DFT results

At the harmonic transition-state theory on r2SCAN+rVV10//rev-vdW-DF2 level, N₂_ads → 2 N_ads on Ir(211) (NH precoverage = 9.1 nm⁻²) (A = 1.09 nm²) (remark: the same calculation in rev-vdW-DF2 missed its lab check on clean surfaces' barriers; the layer rearranges into a higher form than its reference, and a lower one may exist; the barrier may be too high, as the path starts above the reactants' lowest state) shows a log10 of the forward rate constant in s⁻¹ (200 °C) of -14.3, a log10 of the forward rate constant in s⁻¹ (300 °C) of -9.7 and a log10 of the forward rate constant in s⁻¹ (400 °C) of -6.6.
According to harmonic transition-state theory on RPBE//rev-vdW-DF2, Ru(acac)3* → Ru(acac)2* + acac* on H-precovered Ru(101̄5) (8.9 H/nm²) (1.69 nm² cell, acac: acetylacetonate) (remark: may be too fast, as any rise to the separated fragments isn't counted; the reactant is unbound in this method, so this means little) has a log10 of the forward rate constant in s⁻¹ (200 °C) of 9.8, a log10 of the forward rate constant in s⁻¹ (300 °C) of 10.4 and a log10 of the forward rate constant in s⁻¹ (400 °C) of 10.8.
At the harmonic transition-state theory on RPBE//rev-vdW-DF2 level, the reaction Mo(CH2CHCH2)Cp(CO)2* → Mo(cyclo[CCHCHCHCH])(CH2CHCH2)(CO)2* + H* on Mo(110) precovered with 9.1 NH per nm² (A = 1.75 nm²) (remark: the layer has a lower arrangement that the search missed; the barrier may be too high, as the path starts above the reactants' lowest state; the layer rearranges into a higher form than its reference, and a lower one may exist; may be too fast, as any rise to the separated fragments isn't counted; the reactant is unbound in this method, so this means little) shows a log10 of the forward rate constant in s⁻¹ (200 °C) of -15.6, a log10 of the forward rate constant in s⁻¹ (300 °C) of -10.6 and a log10 of the forward rate constant in s⁻¹ (400 °C) of -7.0.
According to harmonic transition-state theory on r2SCAN+rVV10//rev-vdW-DF2, the NiSi(010) surface step CH₃CNCH₃(ad) → CH₃CNCH₂(ad) + H(ad) (Ni/Si-terminated, cell edges b < a < c) (remark: the same calculation in rev-vdW-DF2 missed its lab check on barriers) has a log10 of the forward rate constant in s⁻¹ (200 °C) of 4.4, a log10 of the forward rate constant in s⁻¹ (300 °C) of 5.7, a log10 of the forward rate constant in s⁻¹ (400 °C) of 6.6 and a log10 of the backward rate constant in s⁻¹ (300 °C, per site at unit coverages) of 5.9.
At the harmonic transition-state theory on RPBE//rev-vdW-DF2 level, the reaction Al(CH3CH(CH2)CH3)3* → Al(CH3CH(CH2)CH3)2* + CH3CH(CH2)CH3* on Al/Sc-terminated Al3Sc(111) precovered with 2.5 CH3CH(CH2)CH3 per nm² (A = 2.03 nm²) (remark: may be too fast, as any rise to the separated fragments isn't counted; the reactant is unbound in this method, so this means little) shows a log10 of the forward rate constant in s⁻¹ (200 °C) of 6.7, a log10 of the forward rate constant in s⁻¹ (300 °C) of 7.5 and a log10 of the forward rate constant in s⁻¹ (400 °C) of 8.0.
According to harmonic transition-state theory on rev-vdW-DF2, the reaction Ni(Me-amd)2* → Ni(CH3NC(CH3)NCH2)(Me-amd)* + H* on Al/Ni-terminated NiAl(110) precovered with 5.5 C2H5 per nm² (1.64 nm² cell, Me-amd: N,N'-dimethylacetamidinate) (remark: this method missed its lab check on clean surfaces' barriers; the layer rearranges into a lower form than its reference; the barrier may be far too high, as the path may not begin at the reactant's lowest pose; counts from the reactant's rearranged layer; the top may be too high, as its layer is in a higher form than the reactant's; the search may have missed a lower arrangement of the layer; getting through the layer probably has a higher barrier; may be too fast, as any rise to the separated fragments isn't counted) has a log10 of the forward rate constant in s⁻¹ (200 °C) of -9.2, a log10 of the forward rate constant in s⁻¹ (300 °C) of -6.2 and a log10 of the forward rate constant in s⁻¹ (400 °C) of -4.0.
According to harmonic transition-state theory on r2SCAN+rVV10//rev-vdW-DF2, the reaction SiH2I* → SiH2* + I* on Si-terminated Mo5Si3(110) (remark: the same calculation in rev-vdW-DF2 missed its lab check on barriers) has a log10 of the forward rate constant in s⁻¹ (200 °C) of 7.8, a log10 of the forward rate constant in s⁻¹ (300 °C) of 8.6, a log10 of the forward rate constant in s⁻¹ (400 °C) of 9.2 and a log10 of the backward rate constant in s⁻¹ (300 °C, per site at unit coverages) of 4.4.
According to harmonic transition-state theory on r2SCAN+rVV10//rev-vdW-DF2, dissociation of adsorbed Al(C₂H₅)F₂ into Al(C₂H₅)F* and F* on Al-terminated Ni₂Al₃(101̄1) (remark: the same calculation in rev-vdW-DF2 missed its lab check on barriers) has a log10 of the forward rate constant in s⁻¹ (200 °C) of 7.0, a log10 of the forward rate constant in s⁻¹ (300 °C) of 8.1, a log10 of the forward rate constant in s⁻¹ (400 °C) of 8.9, a log10 of the backward rate constant in s⁻¹ (300 °C, per site at unit coverages) of 10.7 and a log10 of the reaction probability per collision from the gas (300 °C) of 0.0.
At the harmonic transition-state theory on rev-vdW-DF2 level, the reaction SiH2Cl2* → SiH2Cl* + Cl* on Si-terminated C54-TiSi2(111) precovered with 5.9 I per nm² (1.36 nm² cell) (remark: this method missed its lab check on clean surfaces' barriers; the surface itself rearranges; the layer rearranges into a lower form than its reference; the layer has a lower arrangement that the search missed; counts from the reactant's rearranged layer; the saddle is mainly another motion than the bond's breaking) shows a log10 of the forward rate constant in s⁻¹ (200 °C) of -1.9, a log10 of the forward rate constant in s⁻¹ (300 °C) of 0.3 and a log10 of the forward rate constant in s⁻¹ (400 °C) of 1.9.
According to harmonic transition-state theory on RPBE//rev-vdW-DF2, HCOOH(ad) → HCOO(ad) + H(ad) on EtCp/Rh(211) (EtCp precoverage 1.7 × 10¹⁴ cm⁻²) (A = 1.78 nm²) has a log10 of the forward rate constant in s⁻¹ (200 °C) of 11.1, a log10 of the forward rate constant in s⁻¹ (300 °C) of 11.5, a log10 of the forward rate constant in s⁻¹ (400 °C) of 11.7 and a log10 of the backward rate constant in s⁻¹ (300 °C, per site at unit coverages) of 3.1.
At the harmonic transition-state theory on rev-vdW-DF2 level, the reaction step RuCl₄* + Al(N(CH₃)₂)2* → RuCl₃* + Al(N(CH₃)₂)2Cl* on RuAl(110) with both Al and Ru in the terminating layer (remark: this method missed its lab check on barriers) shows a log10 of the forward rate constant in s⁻¹ (200 °C, per site at unit coverages) of 9.0, a log10 of the forward rate constant in s⁻¹ (300 °C, per site at unit coverages) of 9.8, a log10 of the forward rate constant in s⁻¹ (400 °C, per site at unit coverages) of 10.3 and a log10 of the backward rate constant in s⁻¹ (300 °C, per site at unit coverages) of 8.9.
At the harmonic transition-state theory on optB88-vdW//rev-vdW-DF2 level, CH₃CO* → CH₃C* + O* on Al/Cu-terminated η2-CuAl(001) (axes b < c < a) (remark: the same calculation in rev-vdW-DF2 missed its lab check on barriers) shows a log10 of the forward rate constant in s⁻¹ (200 °C) of 5.3, a log10 of the forward rate constant in s⁻¹ (300 °C) of 6.5, a log10 of the forward rate constant in s⁻¹ (400 °C) of 7.4 and a log10 of the backward rate constant in s⁻¹ (300 °C, per site at unit coverages) of 1.6.